Simulation summary

Task: estimate the PBEsol result for TiO2 in I41/amd (on the lattice of HfO2).
Answer: minimum optical phonon frequency ω_min at the Γ point (imaginary modes negative) -279.8 cm-1, relative permittivity ε_r (electronic contribution, averaged over directions) 7.128, orientationally averaged refractive index in the long-wavelength limit 2.670 and optical anisotropy Δn (n_e − n_o) -0.028
Experiment gives unstrained TiO2 (phase not stated) a refractive index of 2.9 (at 488 nm, 298 K). Experiment gives unstrained TiO2 (rutile, P42/mnm) an electronic permittivity of 7.3 (square of refractive index) and a size of the birefringence of 0.29 (at 589 nm, uniaxial positive).

Q: What does PET-OMAD-S (machine-learned potential) give for trigonal C1 Si3 in P3m1, No. 156?
A: The minimum optical phonon frequency ω_min at the Γ point (imaginary modes negative) is 169.9 cm-1.

Q: What does PET-MAD-S 1.6 (machine-learned potential) give for Al2AsSb in P-4m2 (+1% uniaxial strain along [110])?
A: The minimum optical phonon frequency ω_min at the Γ point (imaginary modes negative) is 82.76 cm-1.

Q: What does r2SCAN give for cubic Hg1 Pt2 Ti1 in Fm3̄m, No. 225?
A: The minimum optical phonon frequency ω_min at the Γ point (imaginary modes negative) is 70.44 cm-1.

Task: estimate the PBEsol result for trigonal Al1 As1 N2 in P3m1, No. 156.
Answer: minimum optical phonon frequency ω_min at the Γ point (imaginary modes negative) 99.77 cm-1

Q: What does GFN1-xTB (tight binding) give for hexagonal Mo1 S4 Zr1 in P6̄m2, No. 187 (-2.4% biaxial (0001) strain at constant perpendicular cell length) (remark: doubtful: it relaxed to a cell whose proportions differ from the given one's by over 8%)?
A: The minimum optical phonon frequency ω_min at the Γ point (imaginary modes negative) is 24.61 cm-1.

Task: estimate the r2SCAN result for orthorhombic Al1 Cu1 Nb2 in Pmmm, No. 47 (-1% (001) biaxial strain).
Answer: minimum optical phonon frequency ω_min at the Γ point (imaginary modes negative) 119.7 cm-1

Task: estimate the GFN1-xTB (tight binding) result for wurtzite BP in P63mc (-1.5% uniaxial strain along [11-20]).
Answer: minimum optical phonon frequency ω_min at the Γ point (imaginary modes negative) 191.3 cm-1

Task: estimate the rev-vdW-DF2 result for CdI2-type CoBr₂.
Answer: minimum optical phonon frequency ω_min at the Γ point (imaginary modes negative) 95.20 cm-1

Q: What does PBE give for trigonal Ga1 In1 P2 in P3m1, No. 156 ([112̄0]–[11̄00] shear strain: +4.5%)?
A: The minimum optical phonon frequency ω_min at the Γ point (imaginary modes negative) is 76.67 cm-1.

Task: estimate the PBEsol result for AgCu3O2 in R-3m (at 8 GPa).
Answer: minimum optical phonon frequency ω_min at the Γ point (imaginary modes negative) 67.01 cm-1

Task: estimate the PBEsol result for rhombohedral Mg1 O2 Zn1 in R3̄m, No. 166 (+0.8% (0001) biaxial strain).
Answer: minimum optical phonon frequency ω_min at the Γ point (imaginary modes negative) 161.5 cm-1